- gas-phase reaction SiMe2(NMe2)2 + H2O → SiMe(NMe2)2(OH) + CH4: PBE0-D3(BJ) magnitude of the imaginary vibrational frequency at the first-order saddle point 1201 1/cm, d(O-H) of the breaking bond in the transition state 1.206 Å, d(Si-C) of the breaking bond in the transition state 2.241 Å, length of the incipient C-H bond at the first-order saddle point 1.367 Å, length of the incipient Si-O bond at the first-order saddle point 1.976 Å
- gas-phase reaction Hf(NHtBu)(OMe)3 → Hf(NH2)(OMe)3 + Me2C=CH2: PBE0-D3(BJ) magnitude of the imaginary vibrational frequency at the first-order saddle point 846 1/cm, d(C-H) of the breaking bond in the transition state 1.757 Å, d(N-C) of the breaking bond in the transition state 1.586 Å, length of the incipient N-H bond at the first-order saddle point 1.121 Å
- gas-phase reaction GaH2(OEt) → GaH + EtOH: PBE0-D3(BJ) magnitude of the imaginary vibrational frequency at the first-order saddle point 1442 1/cm, d(Ga-H) of the breaking bond in the transition state 1.638 Å, d(Ga-O) of the breaking bond in the transition state 1.980 Å, length of the incipient O-H bond at the first-order saddle point 1.396 Å
- gas-phase reaction BiH2(OEt) → BiH + EtOH: PBE0-D3(BJ) magnitude of the imaginary vibrational frequency at the first-order saddle point 1448 1/cm, d(Bi-H) of the breaking bond in the transition state 1.864 Å, d(Bi-O) of the breaking bond in the transition state 2.267 Å, length of the incipient O-H bond at the first-order saddle point 1.419 Å
- the gas-phase reaction Al(C2H5)2(dmap) → Al(CH3N(CH2)CH2CH(CH3)O)(C2H5) + C2H6, dmap: 1-dimethylamino-2-propoxide: PBE0-D3(BJ) abs(ν_imag) at the TS 1387 1/cm, C–H distance in the transition state, breaking bond 1.571 Å, Al–C distance in the transition state, breaking bond 2.196 Å, transition-state C–H distance for the bond being formed 1.396 Å
- gas-phase reaction Hf(NMe2)4 → HfH(NMe2)3 + MeN=CH2: PBE0-D3(BJ) magnitude of the imaginary vibrational frequency at the first-order saddle point 119 1/cm, d(C-H) of the breaking bond in the transition state 2.121 Å, d(Hf-N) of the breaking bond in the transition state 2.465 Å, length of the incipient Hf-H bond at the first-order saddle point 1.937 Å
- gas-phase reaction Ta(NtBu)(OtBu)3 → Ta(NtBu)(OH)(OtBu)2 + Me2C=CH2: PBE0-D3(BJ) magnitude of the imaginary vibrational frequency at the first-order saddle point 1400 1/cm, d(C-H) of the breaking bond in the transition state 1.247 Å, d(O-C) of the breaking bond in the transition state 2.228 Å, length of the incipient O-H bond at the first-order saddle point 1.439 Å
- gas-phase reaction Sb(OEt)3 + HF → SbF(OEt)2 + EtOH: PBE0-D3(BJ) magnitude of the imaginary vibrational frequency at the first-order saddle point 291 1/cm, d(F-H) of the breaking bond in the transition state 1.246 Å, d(Sb-O) of the breaking bond in the transition state 2.144 Å, length of the incipient O-H bond at the first-order saddle point 1.109 Å, length of the incipient Sb-F bond at the first-order saddle point 2.374 Å